DFT results

With DFT-PBEsol, we obtain for the band of the scissor of NH2 bonded to Si (4 modes per cell) on (2×1)-reconstructed Si(100) surface with each dimer capped by one NH2 and one H and all NH2 on the same side of the row (computational cell 1.2 nm² in area) (remark: not checked against measurements) an infrared intensity (per cell, field normal to the surface) of 42 km/mol.
Calculations on the band of the torsion of OH bonded to Si (mixed with the bend of HfH bonded to five C, N and O; the lower in wavenumber of 2 such; one mode per cell) at the reacting site after the step O-Hf(C5H5)(NMe2)2* → O-HfH(C5H5)(NMe2)* + MeN=CH2 (earlier: HfCp(NMe2)3 binds at O-H and loses NMe2 as HNMe2) on hydroxylated α-cristobalite SiO2(101) (single silanols, 4.9 OH/nm²) (computational cell 1.6 nm² in area) with r2SCAN+rVV10 (remark: not checked against measurements; the product may have lower forms; less sure, as it couples to atoms that were held) yield an infrared intensity (per cell, field normal to the surface) of 15 km/mol.